crystal, symmetry, system, method, remark, result
NbC, Fm-3m, N trapped at a vacancy of Nb, r2SCAN, not checked against measurements, log10 of the vacancy concentration per host atom required to trap 50% of the N at 100 °C -50.0; log10 of the vacancy concentration per host atom required to trap 50% of the N at 400 °C -27.8; log10 of the vacancy concentration per host atom required to trap 50% of the N at 800 °C -17.5
non-crystalline SiO2 with free OH at an areal density of 1.4 nm⁻², -, "etch step (*O)2SiF2 + HF(g) → (*O)SiF3 + *OH (HF breaking the Si-O back bond, with a neighbouring group of the surface as the proton's relay; once the site has reacted with 1 HF), at the Si atom initially bonded to two F (1.58, 1.58 Å) and two O (1.59, 1.60 Å), 1.60 Å bond cleaved, 1.45 nm² surface cell", rev-vdW-DF2//r2SCAN+rVV10, "not checked against measurements; one patch of a glass that a learned potential made; one site of one small amorphous model; other bonds change too; the surface is metastable, as it has a lower form", ΔE (separated reactants → product) 0.02 eV
reactant complex of the gas-phase ligand exchange SiH2(CH3)(N(CH3)2) + BH3 → SiH3N(CH3)2 + BH2CH3, -, spin multiplicity 1, r2SCAN-D4//ωB97X-D3(BJ), not checked against measurements, enthalpy relative to the separated reactants at 298 K -142.5 kJ mol⁻¹
Ir(100) with adsorbed BHF, -, -, rev-vdW-DF2, "some starts fell apart, so it may be short-lived", nearest surface Ir distance from adsorbate B 2.24 Å; B–H bond length in the adsorbate 1.22 Å; B–F bond length in the adsorbate 1.35 Å
cubic NiAl (nickel monoaluminide), Pm-3m, "Be diffusion via vacancies, occupying the Al lattice site, associated with a missing Al atom", r2SCAN, -, Bader atomic charge of beryllium in the transition-state configuration 1.43 e; magnetic moment of Be at the transition state 0 μB; transition-state relaxation volume -5.5 Å³; minimum Be-Ni distance at the transition state 2.36 Å; minimum Be-Al distance at the transition state 2.80 Å
reaction ScCp3(g) + 3/2 [AlI3]2(g) + 6 H2(g) → Al3Sc(s) + 3 CpH(g) + 9 HI(g), -, -, CCSD(T) with measured sublimation enthalpies and rev-vdW-DF2's formation energy of the solid, -, Δ_rH(298 K) 11.86 eV
the reaction CH3CHCH2* → CH3CCH2* + H* on Al/Cu-terminated θ-CuAl2(101), -, -, harmonic transition-state theory on r2SCAN+rVV10//rev-vdW-DF2, the same calculation in rev-vdW-DF2 missed its lab check on barriers, log10 k_f(200 °C) in s⁻¹ 3.9; log10 k_f(300 °C) in s⁻¹ 5.5; log10 k_f(400 °C) in s⁻¹ 6.7; log10 of the backward rate constant in site⁻¹ s⁻¹ at 300 °C and unit coverages 1.2; common logarithm of the reaction probability per molecule striking the surface from the gas at 300 °C -7.7
bare GaN (10-10) substrate, -, "F atom (in F3S; bonded to S; F-S 1.67 Å) of reacted SF6 (split into F3S (on N), F (on N) and 2 × F (on Ga)), θ = 1.01 nm⁻²", r2SCAN ΔSCF on r2SCAN+rVV10 geometries, "its lab check passed, but had no case like this; other products may be lower", "F 1s binding energy (referenced to the vacuum level of the adsorbate-free surface, calibrated to one measured line) 689.77 eV"
rhombohedral ZnInGaO4 (indium gallium zinc oxide), R3m, "O vacancy, ordered structure, O site coordinated by 3 Ga and 1 Zn, neutral charge state, defect concentration 1×10²⁰ cm⁻³", PBEsol (partly with r2SCAN force constants) + T-matrix and Boltzmann transport, "the same calculation in r2SCAN missed its lab check; the real, disordered material conducts heat much less well; a lower structure may have been missed; this charge state may not be the stable one", average rate of phonon scattering by defects at 0.5 THz 0.016 ns⁻¹; average rate of phonon scattering by defects at 1 THz 0.26 ns⁻¹; average rate of phonon scattering by defects at 1.5 THz 1.5 ns⁻¹; average rate of phonon scattering by defects at 2 THz 7.3 ns⁻¹; average rate of phonon scattering by defects at 3 THz 46 ns⁻¹
bare RuAl(110), -, "F atom (in C4F3; bonded to C; F-C 1.31 Å; one of 2 alike) of reacted hexafluorobutadiene (split into 3 × F (on Al and Ru) and C4F3 (on Al and Ru)), coverage 1.00 per nm²", RPBE ΔSCF on r2SCAN+rVV10 geometries, not checked against measurements; other products may be lower, "E_B(F 1s) plus adsorbate-free surface work function, minus E_B of F bonded to C in gaseous C4F6 (F–C 1.31 Å) -2.53 eV"
dissociation of adsorbed SiH3CH3 into adsorbed SiH2CH3 and adsorbed H on the Si-terminated (011) surface of PtSi (b < a < c setting) precovered with 6.3 Cl per nm², -, lateral cell area: 1.58 nm², optB88-vdW//rev-vdW-DF2, not checked against measurements; the surface itself rearranges, reaction energy with each species adsorbed separately 0.05 eV
sapphire (alumina), -, "substitutional Y on the Al site paired with substitutional Zr on the Al site, charge 0, spin 1/2, about C3 symmetry, nucleus: Zr with 6 O at 2.05 to 2.16 Å, part of the defect and with the most spin", r2SCAN on HSE06 geometries, "hardly checked against measurements for such a metal; much of the isotropic part may be the PAW potential's error; the isotropic part is numerically unsure by about 3 MHz; the orbital term is left out, and may be large; the isotropic part lacks core polarization; in a test radical the isotropic part was over 25% off the all-electron value", a_iso(⁹¹Zr) 40.6 MHz
"undercoordinated Ge atom (three bonds to Si, one dangling bond) near the boundary between SiO2 and the (001) surface of relaxed Si0.75Ge0.25", -, "0.5 Å into the Si0.75Ge0.25 from interface 2, total charge 0, reaction: Ge• + H2O → Ge-OH + H", r2SCAN, "one path at one site in one model; the released atom ends up bonded, not free; an end point may not be fully relaxed; the products have a lower arrangement; not checked against measurements", "E_FS − E(DB⁰) − E(H2O, gas) 1.01 eV"
monoclinic zirconia, -, "substitutional Ga on the Zr site paired with an interstitial F atom, charge -2, on the O site with 3 Zr at 2.05 to 2.16 Å, atom: F with 3 Zr at 2.17 to 2.46 Å, 7 O at 2.38 to 2.80 Å and 1 Ga at 2.69 Å, part of the defect", r2SCAN ΔSCF, "such values missed their lab check, which had only other elements", F 1s core-level shift with respect to F_O in the +1 charge state -1.83 eV; initial-state contribution to the F 1s core-level shift relative to substitutional F on the O site in charge state +1 -1.68 eV; final-state component of the F 1s CLS (vs. F_O with q = +1) -0.15 eV
"(2,4-dimethylpentadienyl)(ethylcyclopentadienyl)ruthenium adsorbed on bare β-Mo2N(001)", -, "coverage 0.69 per nm², intact", r2SCAN+rVV10, "partly dissociated, with a bond stretched by over 18%; the surface is metastable, as it has a lower form", E_def(surface) 1.20 eV; energy cost of distorting the adsorbate from its free geometry to its adsorbed geometry 7.70 eV
"W/o-HfO2/W stack in short circuit ((001)-oriented Pca2_1 film, (110)-oriented metal)", -, "8 cation planes thick, bcc W strained to fit the film, abrupt single-domain model, polarization counted from cubic fluorite, with 1/2 O removed and 1/2 N added for each outermost cation at its top interface", LDA on r2SCAN+rVV10 geometries, "not checked against measurements; such voltages were far off in lab checks, mostly with the wrong sign", "built-in potential difference at zero D field (electron SBH, top minus bottom) -0.38 V"
SiH4 adsorbed on Si-terminated NbSi2(10-12) precovered with 3.9 N(CH3)2 per nm², -, 1.53 nm² cell, r2SCAN+rVV10//rev-vdW-DF2, "the same calculation in rev-vdW-DF2 missed its lab check on clean surfaces; the layer rearranges into a higher form than its reference, and a lower one may exist; it may split as it lands; an adsorbed state may be short-lived", "E_ads − E_ads(clean surface), positive if weaker 0.56 eV"
orthorhombic HfO2 (hafnium oxide), Pca21, "substitutional La on the Hf site paired with an O vacancy, charge 0, spin 1/2, on the O site with 3 Hf at a mean 2.10 Å, about C1 symmetry, nucleus: O with 4 Hf at 2.04 to 2.25 Å, 5.47 Å from the atom with the most spin", HSE06, the electron may be partly the host's own, ¹⁷O principal hyperfine coupling constant (smallest in magnitude) -7.12 MHz; oxygen-17 hyperfine interaction tensor eigenvalue with the middle absolute value -7.19 MHz; oxygen-17 hyperfine interaction tensor eigenvalue farthest from zero -11.5 MHz; core correction A_1c to the ¹⁷O Fermi-contact hyperfine coupling 0.97 MHz
zinc-doped SiGe (F-43m) with a dopant concentration of 7.3×10²⁰ atoms/cm³ (3.12% of the silicon replaced), -, "ordered alloy host at its undoped r2SCAN lattice constants, with a periodic neutral impurity array", r2SCAN, not checked against measurements, "mean linear eigenstrain of the cell 0.042 %; ratio of linear lattice strain to dopant concentration, ε/N 0.57 Å³; theoretical lattice-strain component of ΔE_g upon doping 0.002 eV"
4H-silicon carbide, P63mc, "substitutional B on the Si site paired with an interstitial O atom, 4H polytype, charge 0, C1 but nearly Cs symmetry, atom: the defect's B, with 1 O and 2 C as neighbours", r2SCAN, -, "largest eigenvalue of the on-site force-constant matrix (all other atoms held fixed) 41.1 eV/Å²; intermediate principal value of the onsite force-constant tensor Φ_ii (all other atoms clamped) 28.4 eV/Å²; on-site IFC (softest axis, other atoms fixed) 13.2 eV/Å²"
gas-phase dissociative ionization e⁻ + BMe2(NHtBu) → BMe2⁺ + NHtBu + 2 e⁻, -, -, CCSD(T)//ωB97X-D3(BJ), not checked against measurements, thermochemical onset at 0 K 11.61 eV
"dissociative electron ionisation of isolated Fe(CO)3(NH3) (products: Fe(CO)3, NH3⁺, 2 e⁻)", -, -, CCSD(T)//ωB97X-D3(BJ), not checked against measurements; some of this molecule's thresholds have a large triples correction; spin-contaminated, thermochemical onset at 0 K 11.55 eV
bare Rh(111), -, "surface Rh atom (bonded to H and 9 Rh; level with the adsorbate-free surface's top heavy atom; one of 3 alike) beside reacted HI (split into I (on Rh) and H (on Rh)), coverage 1.01 per nm²", RPBE ΔSCF on r2SCAN+rVV10 geometries, "its lab check passed, but had no case like this; other products may be lower", BE(Rh 3d5/2) relative to the Fermi edge with single-line experimental calibration 306.80 eV; XPS chemical shift of Rh 3d5/2 from the substrate component -0.42 eV
the aqueous cleavage of the Si-N bond of Si(NHSiH3)(NH2)2-NHSiH3 (a cluster model of silicon nitride) by HO2⁻ (keeping its O-O bond), -, "3 further explicit waters, etchant at 1 mol/L, an alternative to the lowest path found, associative path", PBE0-D3(BJ)/SMD//B3LYP-D4, this method missed its lab check; ωB97M-V's Si-N barriers are far below those from measured etch rates, Gibbs energy of activation at 25 °C taken as the largest increase from the reactants or any preceding minimum 60.1 kJ mol⁻¹
carbon vacancy close to the interface between a SiO2 overlayer and 4H-SiC(11-20), -, "depth 0.8 Å on the 4H-SiC side of interface 2, 1O+3Si coordination", HSE06, one site in one model; one charge is only metastable; the defect moves or rebonds away from this site; includes a wider rearrangement of the stack; this method missed its lab check, thermodynamic transition level ε(0/-2) relative to the 4H-SiC valence band maximum 3.74 eV; 0/-2 transition level below the CBM of 4H-SiC -0.61 eV
"O3 on mixed Cl/NH-terminated β-Si3N4(0001), 6.0 Cl and 6.0 NH per nm²", -, "intact molecule, surface coverage 0.67 nm^-2", HSE06-D3//r2SCAN+rVV10, "not checked against measurements; at best metastable, as a reacted form is lower in r2SCAN+rVV10", adsorption energy E_ads (negative = exothermic) -0.11 eV
"heavily oxygen-doped GaSb (F-43m, 1.1×10²¹ dopant atoms/cm³ on 6.25% of the antimony sites)", -, "periodic supercell, dopant charge state q = 0, undoped r2SCAN+rVV10 cell parameters, site point group 3m", r2SCAN, "another form is close in energy, and other methods may prefer it", "mean linear eigenstrain of the cell -0.880 %; ratio of linear lattice strain to dopant concentration, ε/N -8.01 Å³"
Mo(110) (clean), -, "band of the C-C stretch of CH bonded to two C, Mo and Pt (mixed with the bend of CH bonded to two C and three Mo; the higher in wavenumber of 2 such; one mode per cell) at the reacting site after the step Pt(MeCp)Me3 → Pt(MeCp)Me2* + Me*, A_cell = 1.1 nm²", PBEsol, "such values missed their lab check in r2SCAN+rVV10; other bonds also changed, which the equation doesn't show; the product may have lower forms", band position (harmonic approximation) 835 cm⁻¹
Cl-terminated Si(100)-(2×1) (one Cl per dimer atom), -, "Al atom (in AlCl2; bonded to 2 Cl, and to Cl of the surface) of reacted AlMeCl2 (split into AlCl3 (with Cl from the slab, with no bond to the surface) and CH3 (on Si)), θ = 0.85 nm⁻²", HSE06 ΔSCF on r2SCAN+rVV10 geometries, not checked against measurements; other products may be lower, core-level Al 2p3/2 binding-energy shift (relative to Al bonded to C and 2 Cl in gaseous AlMeCl2) -0.41 eV
the reaction cyclo[C(CH2CH3)(SiI)CHCHCHCH]* → (EtCp)* + SiI* on Co/Si-terminated CoSi2(110), -, -, rev-vdW-DF2, not checked against measurements, reaction energy with each species adsorbed separately -0.34 eV
amorphous In-Ga-Zn oxide (In:Ga:Zn = 2:1:2), -, "O atom (bonded to 1 In, 1 Ga and 1 Zn; 2.50 Å from the defect) at an O vacancy with one H 3.5 Å away (charge -1; as H on metal; the missing O was bonded to 1 In, 1 Ga and 1 Zn; the metals nearest to the vacant site are Zn at 1.7 Å, In at 1.9 Å, In at 2.4 Å, Zn at 3.3 Å and In at 3.4 Å)", LAK on r2SCAN geometries, "such values missed their lab check; a learned potential made the glass; it may ionize in a larger cell; metals trap two of the electrons, and in HSE06 such forms are almost never as stable as charge +1", ¹⁷O quadrupole coupling constant (C_Q) 4.04 MHz
"In-Ga-Zn oxide (amorphous, 2:1:3 metal atomic ratio)", -, "O atom (neighbours Zn at 1.98 Å (which has 4 O), Zn at 2.00 Å (5 O), Zn at 2.08 Å (4 O), In at 2.18 Å (5 O); 2.71 Å from the defect) at an O vacancy (charge +2; the missing O was bonded to 2 In and 1 Zn; nearest metals Zn at 2.3 Å, In at 2.3 Å, In at 2.8 Å, In at 3.1 Å and In at 3.2 Å)", HSE06 on r2SCAN geometries, such values missed their lab check; a learned potential made the glass, ¹⁷O quadrupole coupling constant (C_Q) 2.01 MHz; EFG asymmetry parameter η 0.40